First-principles data

ZrSiO4 (space group I41/amd), F on O's site next to Y on Zr's site, charge +1, spin 1/2, about C1 symmetry, nucleus: Zr with 8 O at 2.07 to 2.31 Å, 2.2 Å from the atom with the most spin / HSE06 (remark: the isotropic part is numerically unsure by about 3 MHz; the isotropic part lacks core polarization) / zirconium-91 principal hyperfine coupling (smallest in magnitude) 10.4 MHz / A(⁹¹Zr) principal value (middle in magnitude) 11.1 MHz / zirconium-91 principal hyperfine coupling (largest in magnitude) 12.6 MHz
monoclinic zirconium oxide (space group P2_1/c, #14), C substitutional on O adjacent to a Si substitutional on Zr, charge +3, spin 1/2, on the O site with 3 Zr at a mean 2.09 Å, about C1 symmetry, nucleus: Zr with 7 O at 2.03 to 2.35 Å, 3.37 Å from the atom with the most spin / HSE06 (remark: the isotropic part is numerically unsure by about 3 MHz; the isotropic part lacks core polarization) / zirconium-91 principal hyperfine coupling (smallest in magnitude) -4.52 MHz / A(⁹¹Zr) principal value (middle in magnitude) -4.74 MHz / zirconium-91 principal hyperfine coupling (largest in magnitude) -7.79 MHz
ordered Hf0.5Zr0.5O2 (space group Pc, #7), Mg substitutional on Hf adjacent to a N substitutional on O, polar orthorhombic phase, Hf and Zr in alternate (001) planes, charge +2, spin 1/2, on the O site with 2 Hf and 1 Zr at a mean 2.11 Å, about C1 symmetry, nucleus: Zr with 7 O at 2.09 to 2.29 Å, 3.02 Å from the atom with the most spin / HSE06 (remark: the isotropic part is numerically unsure by about 3 MHz; the isotropic part lacks core polarization) / zirconium-91 principal hyperfine coupling (smallest in magnitude) -17.9 MHz / A(⁹¹Zr) principal value (middle in magnitude) -18.1 MHz / zirconium-91 principal hyperfine coupling (largest in magnitude) -27.9 MHz
MgO (space group Fm-3m), Zr on Mg's site, charge 0, spin 1, about D4h symmetry, nucleus: Zr with 6 O at 2.21 to 2.28 Å, part of the defect and with the most spin / HSE06 (remark: hardly checked against measurements for such a metal; much of the isotropic part may be the PAW potential's error; the isotropic part is numerically unsure by about 3 MHz; the orbital term is left out, and may be large; the isotropic part lacks core polarization) / zirconium-91 principal hyperfine coupling (smallest in magnitude) 97.9 MHz / A(⁹¹Zr) principal value (middle in magnitude) 129 MHz / zirconium-91 principal hyperfine coupling (largest in magnitude) 129 MHz
monoclinic gallia, Li substitutional on Ga adjacent to a Zr substitutional on Ga, charge 0, spin 1/2, on the Ga site with 4 O at a mean 1.84 Å and the Ga site with 6 O at a mean 2.00 Å, about C1 symmetry, nucleus: Zr with 6 O at 1.92 to 2.29 Å, part of the defect, 4.48 Å from the atom with the most spin / HSE06 (remark: the isotropic part is numerically unsure by about 3 MHz; the isotropic part lacks core polarization) / zirconium-91 principal hyperfine coupling (smallest in magnitude) -0.22 MHz / A(⁹¹Zr) principal value (middle in magnitude) -0.33 MHz / zirconium-91 principal hyperfine coupling (largest in magnitude) -0.71 MHz
monoclinic HfO2 (space group P21/c), Sn on Hf's site next to Zr on Hf's site, charge -1, spin 1/2, about C1 symmetry, nucleus: Zr with 7 O at 2.02 to 2.27 Å, part of the defect, 3.87 Å from the atom with the most spin / HSE06 (remark: this charge is never the stable one; the isotropic part is numerically unsure by about 3 MHz; the isotropic part lacks core polarization) / zirconium-91 principal hyperfine coupling (smallest in magnitude) 0.13 MHz / A(⁹¹Zr) principal value (middle in magnitude) -0.87 MHz / zirconium-91 principal hyperfine coupling (largest in magnitude) -3.19 MHz